{"compound": "Ga4AlPAs4", "space_group": "Imm2", "system": "(100) facet, 4.0 Å film", "method": "GGA-PBEsol", "remark": "doubtful: the k-points may have missed a band edge, or a crossing of bands", "theoretical band gap [eV]": 1.64}
{"compound": "MgZnSe2", "space_group": "P63mc", "system": "(10-10) surface, 3.6 Å film", "method": "LDA", "remark": "doubtful: it includes the strain energy of another functional's geometry", "surface energy [J/m²]": 0.41}
{"compound": "ThRhAl", "space_group": "P-62m", "system": "(10-10) facet, 6.1 Å film", "method": "r²SCAN", "density of states within about 0.2 eV of the Fermi level [states/eV per atom]": 0.599}
{"compound": "dhcp Al", "space_group": "P6_3/mmc", "system": "Va_Al⁰ defect (site 2 of 2), 36-atom cell", "method": "r²SCAN", "mean outward shift of the defect site's first shell of neighbours [Å]": -0.025, "largest shift of a host atom [Å]": 0.041}
{"compound": "In2Ga3P5", "space_group": "R3m", "system": "(11-20) facet, 5.9 Å film", "method": "GGA-PBEsol", "theoretical band gap [eV]": 0.43, "experiment": "Ga0.6In0.4P (alloy, F-43m): optical gap 1.85 eV (approximate, 3.5-4 nm film made by ion implantation on GaP(111), optical absorption)"}
{"compound": "Zr4CrN5", "space_group": "Immm", "system": "(010) facet, 4.5 Å film", "method": "GGA-PBEsol", "work function [eV]": 2.73}
{"compound": "In5NAs4", "space_group": "R3m", "system": "(11-20) facet, 4.2 Å film", "method": "r²SCAN", "ionization potential [eV]": 5.50}
{"compound": "Ga3PAs2", "space_group": "Imm2", "method": "HSE06@PBE", "theoretical band gap [eV]": 1.33}
{"compound": "B3 BeTe", "system": "(110) facet, 9.9 Å film", "method": "r²SCAN+D4", "surface energy [J/m²]": 0.55}
{"compound": "Fe2CoNiB2", "space_group": "Fmm2", "method": "GGA-PBEsol", "density of states within about 0.2 eV of the Fermi level [states/eV per atom]": 0.994, "spin polarisation near the Fermi level [%]": -29.32, "largest spin moment on one atom [μB]": 1.664}
{"compound": "Ta2O5", "system": "(010) film, about 13 Å thick", "method": "HSE03", "theoretical band gap [eV]": 2.00}
{"compound": "SnSiO4", "space_group": "C2", "method": "GGA-PBE", "density [g/cm³]": 3.028, "mean distance to the nearest neighbour [Å]": 1.713, "lattice constant a [Å]": 7.331, "lattice constant b [Å]": 8.458, "lattice constant c [Å]": 7.608, "β of the conventional cell [°]": 101.4}
{"compound": "Al4PAs3", "space_group": "Amm2", "method": "LDA", "bulk modulus [GPa]": 78}
{"compound": "beta-GaS", "system": "sheet, 2 layers", "method": "r²SCAN+D3(BJ)", "electron affinity [eV]": 3.78}
{"compound": "Hf2TiS6", "space_group": "C2/m", "system": "sheet, 1 layer", "method": "rev-vdW-DF2", "ionization potential [eV]": 6.36}
{"compound": "InAlPAs", "space_group": "R3m", "system": "Ge substituting for In, 1 in 7", "method": "PBEsol+D3(BJ)", "remark": "doubtful: it includes the strain energy of another functional's geometry", "substitution energy [eV]": 0.87}